Computed values

At the r²SCAN+U level, AlV2O4 [Imma, No. 74] shows a modulus of elasticity in shear of 117 GPa and a Young modulus of 285 GPa.
At the HSE06 level, Al2V2S5 [R-3m] shows a calculated min. direct gap of 1.75 eV.
According to r²SCAN+rVV10, CoNi2P [I-4, No. 82] has a volume per atom of 11 A^3/atom.
At the r2SCAN level, LiYFe2Te4 [P2/m, No. 10] shows a magnetic moment per atom of 0.0 μB/atom.
According to r²SCAN+U, RhV2O5 [P1, No. 1] has a volume per atom of 10 A^3/atom.
According to r2SCAN, LiInSe2 [Pmc21] has a magnetic moment per atom of 0.0 μB/atom.
At the r2SCAN level, InGa5N4 [C2/m, No. 12] shows a ΔHf of -0.5 eV per atom.
At the r2SCAN level, HfMnNiZn2Ge4 [P3m1] (remark: the magnetic order is undecided) shows a magnetic moment per atom of 0.0 μB/atom.
According to r²SCAN+rVV10, spinel cadmium selenochromite [Fd-3m, No. 227] has a magnetic moment per atom of 0.9 μB/atom. Experiment gives it a saturation moment per atom of 0.86 μB (spinel, 4.2 K).
At the r2SCAN level, Zn2HfGeO6 [P21/c, No. 14] shows a magnetic moment per atom of 0.0 μB/atom.
At the r2SCAN level, Ta3N2 [Cm, No. 8] shows a magnetic moment per atom of 0.0 μB/atom.
At the r2SCAN level, Sr2CuNiCoFeN4 [P-1, No. 2] shows a largest site-resolved magnetic moment of 2.01 Bohr magnetons, a magnetisation μ0M of 0.00 T and an E(lowest non-FM order) − E(FM) of -85 meV per magnetic atom.